At the harmonic transition-state theory on r²SCAN+rVV10//rev-vdW-DF2 level, *MoOCl4 → *MoOCl3 + *Cl on Mo(110) predosed with oxygen to 10.7 atoms nm⁻² (periodic surface cell of 1.12 square nanometres) (remark: the same calculation in rev-vdW-DF2 missed its lab check on clean surfaces' barriers; the layer rearranges into a higher form than its reference, and a lower one may exist; an adsorbed state may be short-lived; it may split as it lands; a ligand has nearly left the adsorbed molecule; the layer has a lower arrangement that the search missed; the barrier may be far too high, as the path may not begin at the reactant's lowest pose; a lower path, on which other bonds change too, may exist) shows a log10 of the backward rate constant in s⁻¹ (300 °C, per site at unit coverages) of -7.0.
According to harmonic transition-state theory on RPBE//rev-vdW-DF2, the reaction HI* → H* + I* on Ru(0001) precovered with 3.1 Me-amd per nm² (1.59 nm² cell, Me-amd: N,N'-dimethylacetamidinate) (remark: the saddle is mainly another motion than the bond's breaking) has a log10 of the backward rate constant in s⁻¹ (300 °C, per site at unit coverages) of -11.6.
At the harmonic transition-state theory on RPBE//rev-vdW-DF2 level, Al(CH3)3* dissociation to Al(CH3)2* + CH3* on Ni-precovered NiAl(110) (Al/Ni termination, 22.4 Ni adatoms nm⁻²) (periodic surface cell of 0.94 square nanometres) (remark: an adsorbed state may be short-lived; the surface itself rearranges; the program warned about an electronic state; the layer rearranges into a lower form than its reference) shows a log10 of the backward rate constant in s⁻¹ (300 °C, per site at unit coverages) of 5.0.